Simulation summary

At the DFT-r2SCAN level, carbon-site iridium in silicon carbodiimide nitride (space group Aea2) (remark: the spin is unsure) shows a m_loc(Ir), q = +2, PAW-sphere projection of 0.31 Bohr magnetons, a m_loc(Ir), q = 0, PAW-sphere projection of 0.34 Bohr magnetons, a m_loc(Ir), q = -2, PAW-sphere projection of 0.54 Bohr magnetons and a m_loc(Ir), q = -4, PAW-sphere projection of 0.47 Bohr magnetons.